1. TiFeO3 (space group R3m): PET-OMat-S (machine-learned potential) maximum zone-centre vibrational frequency of the computational cell 844.6 1/cm
2. FePb2TaO6 (space group Pmna, orthorhombic): MACE-MPA-0 (machine-learned potential) (remark: not the ground state) maximum zone-centre vibrational frequency of the computational cell 842.2 1/cm, configurational energy (C2/m ordering taken as zero) 4.933 meV/atom
3. SnReO5 (space group Amm2, orthorhombic): PET-OMat-S (machine-learned potential) maximum zone-centre vibrational frequency of the computational cell 825.5 1/cm
4. MgO (magnesia), sheet: WC maximum zone-centre vibrational frequency of the computational cell 641.7 1/cm
5. Fe (elemental iron) (space group I4/mmm, tetragonal), (001) plane strained biaxially by +2.4%, remaining dimensions unchanged: MACE-MPA-0 (machine-learned potential) maximum zone-centre vibrational frequency of the computational cell 105.5 1/cm
6. BaSrHfNbO6 (space group P4/nmm): MACE-MPA-0 (machine-learned potential) maximum zone-centre vibrational frequency of the computational cell 707.9 1/cm, configurational energy (F-43m ordering taken as zero) -3.107 meV/atom
7. CaMgSnO4 (space group I4mm, tetragonal): SevenNet-0 (machine-learned potential) maximum zone-centre vibrational frequency of the computational cell 817.3 1/cm
8. TlGaSeTe (space group Amm2, orthorhombic): MACE-MPA-0 (machine-learned potential) maximum zone-centre vibrational frequency of the computational cell 232.6 1/cm, configurational energy (Fmmm ordering taken as zero) -1.100 meV/atom
9. SnO (stannous oxide) (space group Fm-3m, cubic): DFT-PBE maximum zone-centre vibrational frequency of the computational cell 303.1 1/cm
10. WCrO6 (space group P4/n, tetragonal): PET-OMat-S (machine-learned potential) maximum zone-centre vibrational frequency of the computational cell 981.2 1/cm
11. CdCl2 (cadmium(II) chloride) (space group R-3m, rhombohedral): DFT (LDA) maximum zone-centre vibrational frequency of the computational cell 242.7 1/cm
12. alpha-gallium trifluoride: DFT-PBEsol maximum zone-centre vibrational frequency of the computational cell 672.4 1/cm
13. perovskite potassium trifluorozincate (space group Pm-3m, cubic), keeping the KNiF3 lattice: DFT-PBEsol maximum zone-centre vibrational frequency of the computational cell 574.7 1/cm
14. YNbO4 (space group P4/nbm): DFT-PBEsol maximum zone-centre vibrational frequency of the computational cell 834.6 1/cm
15. LiPSe2 (space group Cc, monoclinic), keeping the LiAsSe2 lattice: DFT-PBE maximum zone-centre vibrational frequency of the computational cell 385.9 1/cm
16. SnSi3O8 (space group Imm2, orthorhombic): rigid-ion Morse (force field) maximum zone-centre vibrational frequency of the computational cell 1040 1/cm, configurational energy (Cmmm ordering taken as zero) 6.145 meV/atom
17. NaAg2PS4 (space group P-421m): MACE-MPA-0+D3(BJ) (machine-learned potential) maximum zone-centre vibrational frequency of the computational cell 518.2 1/cm, configurational energy (I-42m ordering taken as zero) 49.98 meV/atom
18. PbO (lead monoxide) (space group P4/nmm, tetragonal), keeping the SnO lattice: vdW-DF2 (remark: doubtful: it relaxed to a cell whose proportions differ from the given one's by over 8%) maximum zone-centre vibrational frequency of the computational cell 425.9 1/cm
19. ZrMoO5 (space group Pmn2_1, orthorhombic): PET-OMAD-S (machine-learned potential) maximum zone-centre vibrational frequency of the computational cell 934.0 1/cm
20. Cs2AgInBr3Cl3 (space group Cmcm, orthorhombic): DFT-PBEsol maximum zone-centre vibrational frequency of the computational cell 250.9 1/cm, configurational energy (Fmm2 ordering taken as zero) 15.76 meV/atom
21. MnGaTe2I (space group P2/m, monoclinic): PET-OMat-S (machine-learned potential) maximum zone-centre vibrational frequency of the computational cell 187.8 1/cm
22. CaZnO2 (space group R3m, rhombohedral), R3m-type order, 38% pairs of dissimilar atoms: DFT-PBEsol maximum zone-centre vibrational frequency of the computational cell 572.2 1/cm, E − E(R-3m order, 25% unlike pairs) -6.028 meV/atom
23. InGaSeTe (space group P4_2/mcm, tetragonal): PET-MAD-S 1.6 (machine-learned potential) maximum zone-centre vibrational frequency of the computational cell 265.8 1/cm, configurational energy (Ima2 ordering taken as zero) 1.895 meV/atom
24. Tl2InSbS4 (space group P-42m, tetragonal): DFT (LDA) maximum zone-centre vibrational frequency of the computational cell 327.9 1/cm, configurational energy (I-42m ordering taken as zero) 0.948 meV/atom
25. MoGe (space group P2_13, cubic): MACE-MPA-0 (machine-learned potential) maximum zone-centre vibrational frequency of the computational cell 256.8 1/cm
26. B1 zinc(II) oxide: DFT (LDA) maximum zone-centre vibrational frequency of the computational cell 522.3 1/cm
27. Sb (elemental antimony), sheet: DFT-PBEsol maximum zone-centre vibrational frequency of the computational cell 172.7 1/cm
28. Sr2HfZrO6 (space group Pmna): MACE-MPA-0 (machine-learned potential) maximum zone-centre vibrational frequency of the computational cell 763.2 1/cm, configurational energy (C2/m ordering taken as zero) 0.763 meV/atom
29. tetragonal calcium titanium oxide (space group I4/mcm, tetragonal): DFT-PBE maximum zone-centre vibrational frequency of the computational cell 800.9 1/cm
30. SnCoO2 (space group Pmmm): SevenNet-l3i5 (machine-learned potential) (remark: doubtful) maximum zone-centre vibrational frequency of the computational cell 295.0 1/cm
31. LiNbSe3 (space group C2/c, monoclinic): PET-MAD-S 1.6 (machine-learned potential) maximum zone-centre vibrational frequency of the computational cell 314.3 1/cm, configurational energy (C2/m ordering taken as zero) 47.66 meV/atom
32. SrMnF4 (space group I4/mcm, tetragonal): DFT-PBE maximum zone-centre vibrational frequency of the computational cell 417.0 1/cm, maximum site-projected spin moment 4.108 μ_B